Calculated properties

[r²SCAN] Ca5Mg2Zn [No. 55]: elastic constant (C11) = 41.2 GPa, elastic constant (C12) = 9.2 GPa, elastic constant (C13) = 16.4 GPa, elastic constant (C22) = 50.8 GPa, elastic constant (C23) = 15.8 GPa, elastic constant (C33) = 45.5 GPa
[r²SCAN] BaAu12Al6 [R-3m]: absorption of a small sphere in water (400 to 700 nm) = 18 μm²/μm³, absorption of a small sphere in water (700 to 1350 nm) = 2.4 μm²/μm³
[r2SCAN+U] LiTiO2 [No. 2]: electrons per atom (filled shells, Ti 3d) = 2.2, band centre from the valence band top (filled shells, Ti 3d) = -3.79 eV, electrons per atom (filled shells, O 2p) = 5.1, band centre from the valence band top (filled shells, O 2p) = -5.24 eV
[r2SCAN+rVV10] AgC12N2H8Cl [No. 5]: gap slope with pressure = -85.3 meV/GPa, calculated gap slope with log volume = 1.39 eV, calculated least direct gap slope with log volume = 1.23 eV, hydrostatic bulk modulus = 16.3 GPa
[r²SCAN] Hf2Rh [No. 139] (remark: metallic, and in good metals electrons carry most of the heat): bulk over shear modulus = 2.52, longitudinal sound speed = 4.18 km/s, transverse sound speed = 2.13 km/s, mean sound speed = 2.39 km/s, Debye temperature = 268 K, minimum lattice thermal conductivity = 0.67 W/(m K) [observed: Hf2Rh (Ti2Ni type, Fd-3m): Debye temperature = 176 K (calorimetric, as-cast, low-temperature specific heat)]
[r²SCAN] Ca2Ir3 [No. 71]: formation energy = -0.5 eV/atom
[r²SCAN] Pd6Au5Al [No. 65]: mean Bader charge (Pd) = -0.18 e, mean Bader charge (Au) = -0.15 e, mean Bader charge (Al) = 1.83 e
[r²SCAN] Ca2Au2Sn [C2/c]: formation energy = -0.8 eV/atom
[r²SCAN] Ba8SrCa2 [C2/m]: elastic constant (C11) = 13.4 GPa, elastic constant (C12) = 8.6 GPa, elastic constant (C13) = 6.7 GPa, elastic constant (C22) = 15.1 GPa, elastic constant (C23) = 7.6 GPa, elastic constant (C33) = 13.6 GPa
[r2SCAN+U] Sr3Fe2RhO9 [No. 123]: colour CIELAB (L*) = 60, colour CIELAB (a*) = 9, colour CIELAB (b*) = 7, colour CIELAB (C*) = 11
[r²SCAN] Y5GeSe4 [No. 87]: formation energy = -1.9 eV/atom
[r²SCAN] V2NiGa [P4/mmm]: absorption of a small sphere in water (400 to 700 nm) = 12 μm²/μm³, absorption of a small sphere in water (700 to 1350 nm) = 5.3 μm²/μm³